DFT results

compound, space group, theory, N(EF) [per eV per atom]
MnPdPtAl, F-43m, r2SCAN, 0.34